Simulation summary

Crystal & Space group & Case & Functional & Remark & Smallest-magnitude principal component of A(²⁷Al) [MHz] & Intermediate-magnitude principal value of the ²⁷Al hyperfine tensor [MHz] & Aluminum-27 A-tensor principal value with the largest magnitude [MHz] \\
\hline
α-Al$_2$O$_3$ & R-3c, No. 167 & vanadium-for-Al substitution, charge -1, spin 3/2, about C3 symmetry, nucleus: Al with 6 O at 1.86 to 1.99 Å, 3.51 Å from the atom with the most spin, mean of 3 alike & hybrid DFT (HSE06) & the isotropic part lacks core polarization & 3.49 & 3.54 & 5.34 \\